Computed values

gas-phase abstraction from Nb(CH3)3Cl2 by atomic hydrogen to form Nb(CH3)3Cl and HCl
functional: transition-state theory with Eckart tunneling on ωB97M-V//ωB97X-D3(BJ)
remark: not checked against measurements
log10 of the rate constant in cm³ molecule⁻¹ s⁻¹ (100 °C, high-pressure limit): -14.2
log10 of the rate constant in cm³ molecule⁻¹ s⁻¹ (200 °C, high-pressure limit): -13.4
log10 of the rate constant in cm³ molecule⁻¹ s⁻¹ (300 °C, high-pressure limit): -12.8
log10 of the rate constant in cm³ molecule⁻¹ s⁻¹ (400 °C, high-pressure limit): -12.4

gas-phase ligand-exchange reaction Al(CH3)2Cl + Si2H6 → AlH(CH3)Cl + CH3SiH2SiH3
functional: transition-state theory with Eckart tunneling on PW6B95-D3(BJ)//ωB97X-D3(BJ)
remark: not checked against measurements
log10 of the rate constant in cm³ molecule⁻¹ s⁻¹ (100 °C, high-pressure limit): -27.7
log10 of the rate constant in cm³ molecule⁻¹ s⁻¹ (200 °C, high-pressure limit): -25.0
log10 of the rate constant in cm³ molecule⁻¹ s⁻¹ (300 °C, high-pressure limit): -23.3
log10 of the rate constant in cm³ molecule⁻¹ s⁻¹ (400 °C, high-pressure limit): -22.0

gas-phase ligand exchange Pt(MeCp)(CH3)3 + AlCl3 → Pt(MeCp)(CH3)2Cl + Al(CH3)Cl2
functional: transition-state theory with Eckart tunneling on r2SCAN-D4//ωB97X-D3(BJ)
remark: not checked against measurements
log10 of the rate constant in cm³ molecule⁻¹ s⁻¹ (100 °C, high-pressure limit): -23.8
log10 of the rate constant in cm³ molecule⁻¹ s⁻¹ (200 °C, high-pressure limit): -22.2
log10 of the rate constant in cm³ molecule⁻¹ s⁻¹ (300 °C, high-pressure limit): -21.1
log10 of the rate constant in cm³ molecule⁻¹ s⁻¹ (400 °C, high-pressure limit): -20.2

gas-phase silylation reaction NbF5 + Si2H6 → Nb(SiH3)F4 + SiH3F
functional: transition-state theory with Eckart tunneling on CCSD(T)//ωB97X-D3(BJ)
remark: not checked against measurements; part of the path wasn't followed, so the barrier may be higher; its basis overbinds saddles with such heavy atoms, so the barrier is probably too low
log10 of the rate constant in cm³ molecule⁻¹ s⁻¹ (100 °C, high-pressure limit): -28.5
log10 of the rate constant in cm³ molecule⁻¹ s⁻¹ (200 °C, high-pressure limit): -25.6
log10 of the rate constant in cm³ molecule⁻¹ s⁻¹ (300 °C, high-pressure limit): -23.6
log10 of the rate constant in cm³ molecule⁻¹ s⁻¹ (400 °C, high-pressure limit): -22.2

the gas-phase ligand exchange RuCl2(CO)3 + AlH3 → RuHCl(CO)3 + AlH2Cl
functional: transition-state theory with Eckart tunneling on PW6B95-D3(BJ)//ωB97X-D3(BJ)
remark: not checked against measurements; in ωB97M-V at 300 °C it's limited by collisions, so only an upper bound; overstated, as the saddle lies below the reactants; the pair may be trapped as a complex
log10 of the rate constant in cm³ molecule⁻¹ s⁻¹ (100 °C, high-pressure limit): -9.4
log10 of the rate constant in cm³ molecule⁻¹ s⁻¹ (200 °C, high-pressure limit): -9.3
log10 of the rate constant in cm³ molecule⁻¹ s⁻¹ (300 °C, high-pressure limit): -9.3
log10 of the rate constant in cm³ molecule⁻¹ s⁻¹ (400 °C, high-pressure limit): -9.2

the gas-phase silylation Co(tmeda)Cl2 + SiH4 → Co(tmeda)(SiH3)Cl + HCl, tmeda: tetramethylethylenediamine
functional: transition-state theory with Eckart tunneling on ωB97M-V//ωB97X-D3(BJ)
remark: not checked against measurements
log10 of the rate constant in cm³ molecule⁻¹ s⁻¹ (100 °C, high-pressure limit): -36.2
log10 of the rate constant in cm³ molecule⁻¹ s⁻¹ (200 °C, high-pressure limit): -31.3
log10 of the rate constant in cm³ molecule⁻¹ s⁻¹ (300 °C, high-pressure limit): -28.1
log10 of the rate constant in cm³ molecule⁻¹ s⁻¹ (400 °C, high-pressure limit): -25.8

the gas-phase silylation CrO2Cl2 + Si2H6 → CrO2(SiH3)Cl + SiH3Cl
functional: transition-state theory with Eckart tunneling on ωB97M-V//ωB97X-D3(BJ)
remark: not checked against measurements
log10 of the rate constant in cm³ molecule⁻¹ s⁻¹ (100 °C, high-pressure limit): -34.5
log10 of the rate constant in cm³ molecule⁻¹ s⁻¹ (200 °C, high-pressure limit): -30.3
log10 of the rate constant in cm³ molecule⁻¹ s⁻¹ (300 °C, high-pressure limit): -27.6
log10 of the rate constant in cm³ molecule⁻¹ s⁻¹ (400 °C, high-pressure limit): -25.6

gas-phase ligand exchange Mo(N(CH3)2)4 + SiH2Cl2 → Mo(N(CH3)2)3Cl + SiH2ClN(CH3)2
functional: transition-state theory with Eckart tunneling on r2SCAN-D4//ωB97X-D3(BJ)
remark: not checked against measurements
log10 of the rate constant in cm³ molecule⁻¹ s⁻¹ (100 °C, high-pressure limit): -20.2
log10 of the rate constant in cm³ molecule⁻¹ s⁻¹ (200 °C, high-pressure limit): -19.2
log10 of the rate constant in cm³ molecule⁻¹ s⁻¹ (300 °C, high-pressure limit): -18.5
log10 of the rate constant in cm³ molecule⁻¹ s⁻¹ (400 °C, high-pressure limit): -18.0

the gas-phase protolysis MoO2Br2 + (CH3)3CNH2 → MoO2((CH3)3CNH)Br + HBr
functional: transition-state theory with Eckart tunneling on ωB97M-V//ωB97X-D3(BJ)
remark: this method missed its lab check on rates
log10 of the rate constant in cm³ molecule⁻¹ s⁻¹ (100 °C, high-pressure limit): -20.9
log10 of the rate constant in cm³ molecule⁻¹ s⁻¹ (200 °C, high-pressure limit): -19.8
log10 of the rate constant in cm³ molecule⁻¹ s⁻¹ (300 °C, high-pressure limit): -19.0
log10 of the rate constant in cm³ molecule⁻¹ s⁻¹ (400 °C, high-pressure limit): -18.5

the gas-phase reaction Si(OCH3)3(CH2CH2CH3) + HOSiH2OSiH2OH → Si(OCH3)2(CH2CH2CH3)(OSiH2OSiH2OH) + CH3OH, second reactant: a molecular model of a pair of neighbouring silanols; surface modeled: silica
functional: transition-state theory with Eckart tunneling on PBE0-D3(BJ)//ωB97X-D3(BJ)
remark: not checked against measurements; a proton relay through the neighboring OH wasn't searched, and can be far lower
log10 of the rate constant in cm³ molecule⁻¹ s⁻¹ (100 °C, high-pressure limit): -24.7
log10 of the rate constant in cm³ molecule⁻¹ s⁻¹ (200 °C, high-pressure limit): -23.2
log10 of the rate constant in cm³ molecule⁻¹ s⁻¹ (300 °C, high-pressure limit): -22.2
log10 of the rate constant in cm³ molecule⁻¹ s⁻¹ (400 °C, high-pressure limit): -21.4

gas-phase ligand exchange Ru(C2H5)Cp(CO)2 + Al(CH3)3 → Ru(CH3)Cp(CO)2 + Al(C2H5)(CH3)2
functional: transition-state theory with Eckart tunneling on ωB97M-V//ωB97X-D3(BJ)
remark: not checked against measurements; a lower saddle may exist
log10 of the rate constant in cm³ molecule⁻¹ s⁻¹ (100 °C, high-pressure limit): -35.7
log10 of the rate constant in cm³ molecule⁻¹ s⁻¹ (200 °C, high-pressure limit): -31.5
log10 of the rate constant in cm³ molecule⁻¹ s⁻¹ (300 °C, high-pressure limit): -28.8
log10 of the rate constant in cm³ molecule⁻¹ s⁻¹ (400 °C, high-pressure limit): -26.8

gas-phase abstraction from SiF4 by atomic hydrogen to form SiF3 and HF
functional: transition-state theory with Eckart tunneling on CCSD(T)//ωB97X-D3(BJ)
remark: this method's rates of abstraction were about tenfold off measurements
log10 of the rate constant in cm³ molecule⁻¹ s⁻¹ (100 °C, high-pressure limit): -37.4
log10 of the rate constant in cm³ molecule⁻¹ s⁻¹ (200 °C, high-pressure limit): -31.5
log10 of the rate constant in cm³ molecule⁻¹ s⁻¹ (300 °C, high-pressure limit): -27.7
log10 of the rate constant in cm³ molecule⁻¹ s⁻¹ (400 °C, high-pressure limit): -24.9

the gas-phase oxidative addition Ru(C2H5)Cp(CO) + NH3 → RuH(C2H5)(NH2)Cp(CO)
functional: transition-state theory with Eckart tunneling on r2SCAN-D4//ωB97X-D3(BJ)
remark: the same calculation in ωB97M-V missed its lab check on rates; may be far slower at low pressure
log10 of the rate constant in cm³ molecule⁻¹ s⁻¹ (100 °C, high-pressure limit): -24.8
log10 of the rate constant in cm³ molecule⁻¹ s⁻¹ (200 °C, high-pressure limit): -22.4
log10 of the rate constant in cm³ molecule⁻¹ s⁻¹ (300 °C, high-pressure limit): -20.8
log10 of the rate constant in cm³ molecule⁻¹ s⁻¹ (400 °C, high-pressure limit): -19.6

the gas-phase abstraction PtCl2(CO)2 + H → PtCl(CO)2 + HCl
functional: transition-state theory with Eckart tunneling on PW6B95-D3(BJ)//ωB97X-D3(BJ)
remark: not checked against measurements; in ωB97M-V at 300 °C it's limited by collisions, so only an upper bound; overstated, as the saddle lies below the reactants; strong spin-orbit coupling is left out
log10 of the rate constant in cm³ molecule⁻¹ s⁻¹ (100 °C, high-pressure limit): -8.7
log10 of the rate constant in cm³ molecule⁻¹ s⁻¹ (200 °C, high-pressure limit): -8.6
log10 of the rate constant in cm³ molecule⁻¹ s⁻¹ (300 °C, high-pressure limit): -8.6
log10 of the rate constant in cm³ molecule⁻¹ s⁻¹ (400 °C, high-pressure limit): -8.5

the gas-phase silylation MoO2Cl2 + SiH2Cl2 → MoO2(SiHCl2)Cl + HCl
functional: transition-state theory with Eckart tunneling on CCSD(T)//ωB97X-D3(BJ)
remark: not checked against measurements; its basis overbinds saddles with such heavy atoms, so the barrier is probably too low
log10 of the rate constant in cm³ molecule⁻¹ s⁻¹ (100 °C, high-pressure limit): -37.9
log10 of the rate constant in cm³ molecule⁻¹ s⁻¹ (200 °C, high-pressure limit): -32.9
log10 of the rate constant in cm³ molecule⁻¹ s⁻¹ (300 °C, high-pressure limit): -29.7
log10 of the rate constant in cm³ molecule⁻¹ s⁻¹ (400 °C, high-pressure limit): -27.4

gas-phase ligand exchange SiH3N(CH3)2 + Al(CH3)3 → SiH3CH3 + Al(N(CH3)2)(CH3)2
functional: transition-state theory with Eckart tunneling on r2SCAN-D4//ωB97X-D3(BJ)
remark: not checked against measurements; overstated, as the saddle lies below the reactants
log10 of the rate constant in cm³ molecule⁻¹ s⁻¹ (100 °C, high-pressure limit): -17.2
log10 of the rate constant in cm³ molecule⁻¹ s⁻¹ (200 °C, high-pressure limit): -17.0
log10 of the rate constant in cm³ molecule⁻¹ s⁻¹ (300 °C, high-pressure limit): -16.8
log10 of the rate constant in cm³ molecule⁻¹ s⁻¹ (400 °C, high-pressure limit): -16.6

gas-phase reaction SiCl(CH3)3 + C6H5OH → Si(CH3)3(OC6H5) + HCl, second reactant: a molecular model of a phenolic hydroxyl; surface modeled: an oxidised carbon mask, or a resist
functional: transition-state theory with Eckart tunneling on ωB97M-V//ωB97X-D3(BJ)
remark: not checked against measurements
log10 of the rate constant in cm³ molecule⁻¹ s⁻¹ (100 °C, high-pressure limit): -30.6
log10 of the rate constant in cm³ molecule⁻¹ s⁻¹ (200 °C, high-pressure limit): -27.5
log10 of the rate constant in cm³ molecule⁻¹ s⁻¹ (300 °C, high-pressure limit): -25.4
log10 of the rate constant in cm³ molecule⁻¹ s⁻¹ (400 °C, high-pressure limit): -24.0

bimolecular gas-phase abstraction step SiCl3 + ZrCl4 → SiCl4 + ZrCl3
functional: transition-state theory with Eckart tunneling on CCSD(T)//ωB97X-D3(BJ)
remark: not checked against measurements; its basis overbinds saddles with such heavy atoms, so the barrier is probably too low
log10 of the rate constant in cm³ molecule⁻¹ s⁻¹ (100 °C, high-pressure limit): -18.8
log10 of the rate constant in cm³ molecule⁻¹ s⁻¹ (200 °C, high-pressure limit): -18.0
log10 of the rate constant in cm³ molecule⁻¹ s⁻¹ (300 °C, high-pressure limit): -17.4
log10 of the rate constant in cm³ molecule⁻¹ s⁻¹ (400 °C, high-pressure limit): -17.0

gas-phase protolysis WOCl4 + (CH3)3CNH2 → WO((CH3)3CNH)Cl3 + HCl
functional: transition-state theory with Eckart tunneling on ωB97M-V//ωB97X-D3(BJ)
remark: this method missed its lab check on rates
log10 of the rate constant in cm³ molecule⁻¹ s⁻¹ (100 °C, high-pressure limit): -19.0
log10 of the rate constant in cm³ molecule⁻¹ s⁻¹ (200 °C, high-pressure limit): -18.2
log10 of the rate constant in cm³ molecule⁻¹ s⁻¹ (300 °C, high-pressure limit): -17.7
log10 of the rate constant in cm³ molecule⁻¹ s⁻¹ (400 °C, high-pressure limit): -17.3

the gas-phase oxidative addition CuCp + NH3 → CuH(NH2)Cp
functional: transition-state theory with Eckart tunneling on CCSD(T)//ωB97X-D3(BJ)
remark: the same calculation in ωB97M-V missed its lab check on rates; a large T1 diagnostic; needs a change of spin, so may be far slower; may be far slower at low pressure; the pair may be trapped as a complex; a path in another spin may be far faster; its basis overbinds saddles with such heavy atoms, so the barrier is probably too low
log10 of the rate constant in cm³ molecule⁻¹ s⁻¹ (100 °C, triplet path, high-pressure limit): -44.0
log10 of the rate constant in cm³ molecule⁻¹ s⁻¹ (200 °C, triplet path, high-pressure limit): -37.2
log10 of the rate constant in cm³ molecule⁻¹ s⁻¹ (300 °C, triplet path, high-pressure limit): -32.7
log10 of the rate constant in cm³ molecule⁻¹ s⁻¹ (400 °C, triplet path, high-pressure limit): -29.4

the gas-phase silylation Ti(CH3)Cl3 + SiH4 → Ti(SiH3)Cl3 + CH4
functional: transition-state theory with Eckart tunneling on ωB97M-V//ωB97X-D3(BJ)
remark: not checked against measurements
log10 of the rate constant in cm³ molecule⁻¹ s⁻¹ (100 °C, high-pressure limit): -30.7
log10 of the rate constant in cm³ molecule⁻¹ s⁻¹ (200 °C, high-pressure limit): -27.0
log10 of the rate constant in cm³ molecule⁻¹ s⁻¹ (300 °C, high-pressure limit): -24.5
log10 of the rate constant in cm³ molecule⁻¹ s⁻¹ (400 °C, high-pressure limit): -22.8

gas-phase silylation reaction MoCl5 + SiH2Cl2 → Mo(SiHCl2)Cl4 + HCl
functional: transition-state theory with Eckart tunneling on ωB97M-V//ωB97X-D3(BJ) (ωB97X-V for some structures)
remark: not checked against measurements
log10 of the rate constant in cm³ molecule⁻¹ s⁻¹ (100 °C, high-pressure limit): -28.1
log10 of the rate constant in cm³ molecule⁻¹ s⁻¹ (200 °C, high-pressure limit): -25.3
log10 of the rate constant in cm³ molecule⁻¹ s⁻¹ (300 °C, high-pressure limit): -23.5
log10 of the rate constant in cm³ molecule⁻¹ s⁻¹ (400 °C, high-pressure limit): -22.2

gas-phase oxidative addition RhCp(CO) + H2O → RhHCp(OH)(CO)
functional: transition-state theory with Eckart tunneling on PW6B95-D3(BJ)//ωB97X-D3(BJ)
remark: the same calculation in ωB97M-V missed its lab check on rates; may be far slower at low pressure
log10 of the rate constant in cm³ molecule⁻¹ s⁻¹ (100 °C, high-pressure limit): -17.0
log10 of the rate constant in cm³ molecule⁻¹ s⁻¹ (200 °C, high-pressure limit): -16.4
log10 of the rate constant in cm³ molecule⁻¹ s⁻¹ (300 °C, high-pressure limit): -15.9
log10 of the rate constant in cm³ molecule⁻¹ s⁻¹ (400 °C, high-pressure limit): -15.5

the gas-phase protolysis Ir(MeCp)(chd) + CH3OH → Ir(CH3O)(chd) + MeCpH, MeCpH: 1-methylcyclopentadiene, chd: 1,3-cyclohexadiene
functional: transition-state theory with Eckart tunneling on PBE0-D3(BJ)//ωB97X-D3(BJ)
remark: the same calculation in ωB97M-V missed its lab check on rates
log10 of the rate constant in cm³ molecule⁻¹ s⁻¹ (100 °C, high-pressure limit): -33.2
log10 of the rate constant in cm³ molecule⁻¹ s⁻¹ (200 °C, high-pressure limit): -29.2
log10 of the rate constant in cm³ molecule⁻¹ s⁻¹ (300 °C, high-pressure limit): -26.6
log10 of the rate constant in cm³ molecule⁻¹ s⁻¹ (400 °C, high-pressure limit): -24.8

the gas-phase silylation SiH2Cl2 + SiHCl3 → SiHCl2SiCl3 + H2
functional: transition-state theory with Eckart tunneling on CCSD(T)//ωB97X-D3(BJ)
remark: not checked against measurements
log10 of the rate constant in cm³ molecule⁻¹ s⁻¹ (100 °C, high-pressure limit): -54.4
log10 of the rate constant in cm³ molecule⁻¹ s⁻¹ (200 °C, high-pressure limit): -46.0
log10 of the rate constant in cm³ molecule⁻¹ s⁻¹ (300 °C, high-pressure limit): -40.5
log10 of the rate constant in cm³ molecule⁻¹ s⁻¹ (400 °C, high-pressure limit): -36.5

the gas-phase ligand exchange Pt(CH3)2(cod) + SiH2Cl2 → Pt(CH3)(cod)Cl + SiH2ClCH3, cod: 1,5-cyclooctadiene
functional: transition-state theory with Eckart tunneling on PBE0-D3(BJ)//ωB97X-D3(BJ)
remark: not checked against measurements; part of the path wasn't followed, so the barrier may be higher
log10 of the rate constant in cm³ molecule⁻¹ s⁻¹ (100 °C, high-pressure limit): -31.7
log10 of the rate constant in cm³ molecule⁻¹ s⁻¹ (200 °C, high-pressure limit): -28.5
log10 of the rate constant in cm³ molecule⁻¹ s⁻¹ (300 °C, high-pressure limit): -26.3
log10 of the rate constant in cm³ molecule⁻¹ s⁻¹ (400 °C, high-pressure limit): -24.8

the gas-phase reaction Si(CH3)2(N(CH3)2)2 + SiH3NHSiH3 → Si(CH3)2(N(CH3)2)(N(SiH3)2) + HN(CH3)2, second reactant: a molecular model of an imide bridge; surface modeled: silicon nitride
functional: transition-state theory with Eckart tunneling on PBE0-D3(BJ)//ωB97X-D3(BJ)
remark: not checked against measurements
log10 of the rate constant in cm³ molecule⁻¹ s⁻¹ (100 °C, high-pressure limit): -32.0
log10 of the rate constant in cm³ molecule⁻¹ s⁻¹ (200 °C, high-pressure limit): -28.8
log10 of the rate constant in cm³ molecule⁻¹ s⁻¹ (300 °C, high-pressure limit): -26.7
log10 of the rate constant in cm³ molecule⁻¹ s⁻¹ (400 °C, high-pressure limit): -25.1

gas-phase abstraction from MoF5 by atomic hydrogen to form MoF4 and HF
functional: transition-state theory with Eckart tunneling on PBE0-D3(BJ)//ωB97X-D3(BJ)
remark: not checked against measurements
log10 of the rate constant in cm³ molecule⁻¹ s⁻¹ (100 °C, high-pressure limit): -15.6
log10 of the rate constant in cm³ molecule⁻¹ s⁻¹ (200 °C, high-pressure limit): -14.6
log10 of the rate constant in cm³ molecule⁻¹ s⁻¹ (300 °C, high-pressure limit): -14.0
log10 of the rate constant in cm³ molecule⁻¹ s⁻¹ (400 °C, high-pressure limit): -13.5

insertion channel of the gas-phase SiCl2 + SiH3N(CH3)2 reaction leading to CH3N(CH3)SiH2SiHCl2
functional: transition-state theory with Eckart tunneling on r2SCAN-D4//ωB97X-D3(BJ)
remark: the same calculation in ωB97M-V missed its lab check on rates; may be far slower at low pressure
log10 of the rate constant in cm³ molecule⁻¹ s⁻¹ (100 °C, high-pressure limit): -16.3
log10 of the rate constant in cm³ molecule⁻¹ s⁻¹ (200 °C, high-pressure limit): -16.1
log10 of the rate constant in cm³ molecule⁻¹ s⁻¹ (300 °C, high-pressure limit): -15.9
log10 of the rate constant in cm³ molecule⁻¹ s⁻¹ (400 °C, high-pressure limit): -15.8

gas-phase abstraction Ru(CH3)Cp(CO)2 + H → Ru(CH2)Cp(CO)2 + H2
functional: transition-state theory with Eckart tunneling on ωB97M-V//ωB97X-D3(BJ)
remark: not checked against measurements
log10 of the rate constant in cm³ molecule⁻¹ s⁻¹ (100 °C, high-pressure limit): -14.0
log10 of the rate constant in cm³ molecule⁻¹ s⁻¹ (200 °C, high-pressure limit): -13.4
log10 of the rate constant in cm³ molecule⁻¹ s⁻¹ (300 °C, high-pressure limit): -12.9
log10 of the rate constant in cm³ molecule⁻¹ s⁻¹ (400 °C, high-pressure limit): -12.5

gas-phase oxidative-addition pathway from Ni(PF3)3 + SiH4 to NiH(SiH3)(PF3)3
functional: transition-state theory with Eckart tunneling on PBE0-D3(BJ)//ωB97X-D3(BJ)
remark: the same calculation in ωB97M-V missed its lab check on rates; part of the path wasn't followed, so the barrier may be higher; needs a change of spin, so may be far slower; may be far slower at low pressure; a path in another spin may be far faster
log10 of the rate constant in cm³ molecule⁻¹ s⁻¹ (100 °C, triplet path, high-pressure limit): -35.0
log10 of the rate constant in cm³ molecule⁻¹ s⁻¹ (200 °C, triplet path, high-pressure limit): -30.2
log10 of the rate constant in cm³ molecule⁻¹ s⁻¹ (300 °C, triplet path, high-pressure limit): -27.1
log10 of the rate constant in cm³ molecule⁻¹ s⁻¹ (400 °C, triplet path, high-pressure limit): -24.8

the gas-phase oxygen transfer Ru(dmbd)(CO)2 + N2O → RuO(dmbd)(CO)2 + N2, dmbd: 2,3-dimethylbutadiene
functional: transition-state theory with Eckart tunneling on PW6B95-D3(BJ)//ωB97X-D3(BJ)
remark: the same calculation in ωB97M-V missed its lab check on rates; spin-contaminated; part of the path wasn't followed, so the barrier may be higher
log10 of the rate constant in cm³ molecule⁻¹ s⁻¹ (100 °C, high-pressure limit): -27.3
log10 of the rate constant in cm³ molecule⁻¹ s⁻¹ (200 °C, high-pressure limit): -24.5
log10 of the rate constant in cm³ molecule⁻¹ s⁻¹ (300 °C, high-pressure limit): -22.6
log10 of the rate constant in cm³ molecule⁻¹ s⁻¹ (400 °C, high-pressure limit): -21.2